compound & case & functional & remark & result \\
\hline
SiF$_2$I$_2$* → SiF$_2$I* + I* on C49 TiSi$_2$(021) (Si-terminated, a < c < b setting) & - & harmonic transition-state theory on rev-vdW-DF2 & this method missed its lab check on barriers & 200 °C forward rate constant, log10(k/s⁻¹) 11.8; 300 °C forward rate constant, log10(k/s⁻¹) 12.0; 400 °C forward rate constant, log10(k/s⁻¹) 12.1; log10 of the probability of reaction per surface impingement from the gas at 300 °C -1.6 \\
beta-trisilicon tetranitride & Si-site As & DD-RSH-CAM & this charge state isn't settled & nearest-neighbour As–N distance, charge state -5 1.98 Å; Δr(As) from the lattice site, q = -5 2.38 Å \\